Computed values

| crystal | system | method | remark | result |
|---|---|---|---|---|
| amorphous ternary oxide containing indium and gallium in a mole ratio of 3 to 1 | In atom (bonded to 5 O; to 6 O without the defect; 2.57 Å from the defect) at an O vacancy holding one H (charge -1; as H on metal; the missing O was bonded to 2 In and 2 Ga; nearest metals Ga at 1.8 Å, In at 2.3 Å, In at 2.6 Å, Ga at 3.4 Å and Ga at 3.5 Å) | HSE06 on r²SCAN geometries | such values missed their lab check, which had only other elements; a learned potential made the glass; the structure isn't a minimum in HSE06; it may ionize in a larger cell; metals trap two of the electrons, and in HSE06 such forms are almost never as stable as charge +1; includes a lasting rearrangement of the glass; the sign means little, as η is near 1 | ¹¹⁵In nuclear quadrupole coupling constant (C_Q) 223 MHz |
| amorphous ternary oxide containing indium and zinc in a mole ratio of 2 to 1 | In atom (bonded to 6 O; 3.84 Å from the defect) at an O vacancy holding two H (charge 0; as two H on metals; the missing O was bonded to 3 In and 1 Zn; nearest metals In at 2.0 Å, In at 2.1 Å, In at 2.4 Å, Zn at 2.7 Å and In at 3.3 Å) | HSE06 on r²SCAN geometries | such values missed their lab check, which had only other elements; a learned potential made the glass | ¹¹⁵In nuclear quadrupole coupling constant (C_Q) 336 MHz |
| amorphous ternary oxide containing indium and gallium in a mole ratio of 2 to 1 | In atom (bonded to 6 O at 2.11 to 2.28 Å), pristine structure from quench run 5 | HSE06 on r²SCAN geometries | such values missed their lab check, which had only other elements; a learned potential made the glass | ¹¹⁵In nuclear quadrupole coupling constant (C_Q) 179 MHz |
| amorphous In-Ga-Zn oxide (In:Ga:Zn = 10:1:1) | In atom (bonded to 6 O at 2.11 to 2.25 Å) (the higher in coupling of 2 such), defect-free, quenched sample 5 | r2SCAN | such values missed their lab check, which had only other elements; a learned potential made the glass | ¹¹⁵In nuclear quadrupole coupling constant (C_Q) 153 MHz; asymmetry parameter η of the electric field gradient tensor 0.33 |
| amorphous multicomponent oxide with In, Ga and Zn cations in a mole ratio of 3:1:1 | In atom (bonded to 4 O; to 5 O without the defect; 2.24 Å from the defect) at an O vacancy (charge 0; the missing O was bonded to 2 In and 1 Ga; nearest metals In at 1.6 Å, Ga at 1.7 Å, In at 2.2 Å, In at 3.1 Å and Zn at 3.5 Å) | HSE06 on r²SCAN geometries | such values missed their lab check, which had only other elements; a learned potential made the glass | ¹¹⁵In nuclear quadrupole coupling constant (C_Q) 297 MHz |